- bare (100) face of TiN, reaction MoCp2H2 → MoH2(C5H5)* + C5H5* (MoCp2H2 = bis(cyclopentadienyl)dihydridomolybdenum), 1.16 nm² cell: RPBE//r2SCAN+rVV10 (remark: not checked against measurements) ΔE, separated reactants → adsorbed products 0.17 eV
- bare (0001) face of ruthenium, reaction Hf(NMe2)4 → C8H23HfN4* + H* (by C-H scission; Hf(NMe2)4 = tetrakis(dimethylamido)hafnium) at a full inhibitor layer of iodoethane (bound by EtI → C2H4* + I* + ½ H2; 2.5 per nm²), less one molecule per cell,, 1.57 nm² cell: rev-vdW-DF2//r2SCAN+rVV10 (remark: not checked against measurements; no path to this product was searched; the inhibitors move aside, over an unknown barrier) ΔE, separated reactants → adsorbed products -0.98 eV
- bare (110) face of tungsten, reaction benzaldehyde → C7H5O* + H* (by C-H scission), 1.13 nm² cell: optB88-vdW//r2SCAN+rVV10 (remark: not checked against measurements) adsorbed-product state energy with respect to the isolated reactants (with annealing of the surface) -4.22 eV
- dissociation of adsorbed SiH3Cl into adsorbed SiH2Cl and H on Ni/Si-terminated NiSi(111) at a preadsorbed Si coverage of 2.6 nm⁻², 1.16 nm² cell: rev-vdW-DF2 (remark: not checked against measurements) ΔE of reaction with adsorbates at infinite separation -0.72 eV
- the reaction CH2CH(CH)O* + O* → CH2CH(C)O* + OH* on Mo(111): r2SCAN+rVV10//rev-vdW-DF2 (remark: not checked against measurements) ΔE of reaction with adsorbates at infinite separation -0.15 eV
- reaction Pt(CH3)2(cod)* + H* → Pt(CH3)(cod)* + CH4* on Si-terminated PtSi(011) (axes b < a < c), cod: 1,5-cyclooctadiene: optB88-vdW//rev-vdW-DF2 (remark: this method puts whole depositions too far uphill) ΔE of reaction with adsorbates at infinite separation -0.34 eV
- bare (111) face of platinum, reaction BuPO3H2 → C4H10O3P* + H* (by C-H scission; BuPO3H2 = butylphosphonic acid), 1.07 nm² cell: r2SCAN+rVV10 (remark: not checked against measurements; its electronic state is in doubt) ΔE, separated reactants → adsorbed products -1.65 eV
- standard-density a-SiO2 network prepared by the bond-switch technique, reaction Si-O + H2O → Si-OH + H-O of one molecule with one Si-O bond, at one 1.63 Å bond picked for a low transition state, with the attacked Si bonded to 4 O, and the leaving O to 2 Si at an angle of 130° to the bond: rev-vdW-DF2 on r2SCAN+rVV10 geometries (remark: the same calculation in r2SCAN+rVV10 missed its lab check on reaction energies; the glass is a bond-switching model) ΔE_rxn (vs. free molecule + empty glass, negative = favourable) -0.31 eV
- splitting of chemisorbed CH3CH2C into adsorbed CH3CHC and a hydrogen adatom on Si-terminated C54-type TiSi2(111): optB88-vdW//rev-vdW-DF2 (remark: not checked against measurements) ΔE of reaction with adsorbates at infinite separation 0.11 eV
- clean a-HfO2 surface, reaction MoO2Cl2 → MoO2Cl* + Cl* at a full inhibitor layer of (dimethylamino)trimethylsilane (bound by SiMe3(NMe2) → SiC3H9* + C2H6N*; 0.8 per nm²), 1.19 nm² cell: r2SCAN+rVV10 (remark: not checked against measurements; one patch of a glass that a learned potential made) ΔE, separated reactants → adsorbed products -1.58 eV
- the reaction CH3CH2OH* → CH3CHOH* + H* on Rh(111) precovered with 6.0 Cl per nm², 1.01 nm² cell: optB88-vdW//rev-vdW-DF2 (remark: not checked against measurements) ΔE of reaction with adsorbates at infinite separation 0.35 eV
- the reaction CH3C(O)CHCCH* → CH3CCHCCH* + O* on Al/Ir-terminated IrAl(110): r2SCAN+rVV10//rev-vdW-DF2 (remark: not checked against measurements) ΔE of reaction with adsorbates at infinite separation 0.07 eV
- the reaction Ir(EtCp)* + O* → Ir(cyclo[C(CHCH3)CHCHCHCH])* + OH* on Ir(211): optB88-vdW//rev-vdW-DF2 (remark: this method puts whole depositions too far uphill) ΔE of reaction with adsorbates at infinite separation -0.51 eV
- Si(100)-(2×1):Cl with one Cl on each dimer atom, etch step (*Si)GeCl3 + Cl(g) → *Si• + GeCl4(g) (Cl• breaking the last Ge-Si back bond, from the Ge side; once the site has reacted with 2 Cl2; Ge in place of the reacting Si atom), 1.18 nm² cell: rev-vdW-DF2//r2SCAN+rVV10 (remark: not checked against measurements; includes the strain of a crowded layer; its electronic state is in doubt; without the halogen atom's spin-orbit coupling) E(adsorbed products) − E(separated reactants) -3.86 eV
- C2H6(a) → C2H5(a) + H(a) on the Si-terminated (112) face of the tetragonal polymorph of MoSi2: r2SCAN+rVV10//rev-vdW-DF2 (remark: not checked against measurements) ΔE of reaction with adsorbates at infinite separation -0.94 eV
- amorphous Hf2Si2O5N2, reaction Hf-N + HF → Hf-F + H-N of one molecule with one Hf-N bond, at one 2.21 Å bond picked as typical, with the attacked Hf bonded to 5 O and 1 N, and the leaving N to 1 Si and 3 Hf at angles of 99°, 104° and 120° to the bond: r2SCAN+rVV10 (remark: this method missed its lab check on reaction energies; a learned potential made the glass; other bonds change too; the search is unsure in glasses with a metal; the molecule splits at another bond first; the attacked bond doesn't fully break) ΔE_rxn (vs. free molecule + empty glass, negative = favourable) -0.72 eV
- Al2O3 glass, reaction Al-O + HF → Al-F + H-O of one molecule with one Al-O bond, at one 1.88 Å bond picked for a low transition state, with the attacked Al bonded to 5 O, and the leaving O to 3 Al at angles of 94° and 131° to the bond: r2SCAN on r2SCAN+rVV10 geometries (remark: the same calculation in r2SCAN+rVV10 missed its lab check on reaction energies; a learned potential made the glass; other bonds change too; the search is unsure in glasses with a metal) ΔE_rxn (vs. free molecule + empty glass, negative = favourable) -0.84 eV
- dissociation of adsorbed CH3OH into CH3O* and H* on Si-terminated Mo3Si(110): rev-vdW-DF2 (remark: not checked against measurements) ΔE of reaction with adsorbates at infinite separation -0.31 eV
- BHI2(ads) → BI2(ads) + H(ads) on the Cu(111) surface: optB88-vdW//rev-vdW-DF2 (remark: not checked against measurements) ΔE of reaction with adsorbates at infinite separation -0.42 eV
- non-crystalline Si3N4 with 4.3 surface NH2 and 4.3 surface NH per square nanometer, reaction [C2H2N3]* + HfCl4 → Cl* + [C2H2N3]HfCl3 at a full inhibitor layer of 1,2,4-triazole (bound by triazole + NH2* → C2H2N3* + NH3; 3.4 per nm²), less one molecule per cell,, 1.16 nm² cell: ωB97M-V//r2SCAN+rVV10 (remark: not checked against measurements; its edge-sharing tetrahedra may be unusually reactive; one patch of a glass that a learned potential made; the slab has a lower form) ΔE, separated reactants → adsorbed products -0.74 eV, net reaction energy with reactants and products at infinite separation 0.17 eV
- amorphous hydrogenated silicon-rich nitride (SiN:H) with 13 atomic percent hydrogen (simulation cell Si52N56H16), reaction Si-H + HF → Si-F + H2 of one molecule with one Si-H bond, lowest found in a search over such bonds: rev-vdW-DF2 on r2SCAN+rVV10 geometries (remark: the same calculation in r2SCAN+rVV10 missed its lab check on reaction energies; the glass is a bond-switching model) overall reaction energy from the separated molecule and glass to the reacted glass and gaseous by-product (negative if exothermic) -1.49 eV
- decomposition of a surface-bound C6 chain to 2 CCC adsorbates on aluminum-terminated RuAl(100), chain-C6: a chain of bare carbon atoms: rev-vdW-DF2 (remark: not checked against measurements) ΔE of reaction with adsorbates at infinite separation 1.29 eV
- dissociation of adsorbed C2H6 into C2H5* and H* on Al-terminated Al3Ta(110): rev-vdW-DF2 (remark: not checked against measurements) ΔE of reaction with adsorbates at infinite separation 0.56 eV
- non-crystalline SiCN hydrogenated to 39 at.% H (cell formula Si36N22C28H54), reaction Si-H + H2O → Si-OH + H2 of one molecule with one Si-H bond, at one 1.49 Å bond picked for a low transition state, with the attacked Si bonded to 1 H, 2 N and 1 C, and the leaving H to 1 Si: rev-vdW-DF2 on r2SCAN+rVV10 geometries (remark: the same calculation in r2SCAN+rVV10 missed its lab check on reaction energies; the glass is a bond-switching model) overall reaction energy from the separated molecule and glass to the reacted glass and gaseous by-product (negative if exothermic) -1.10 eV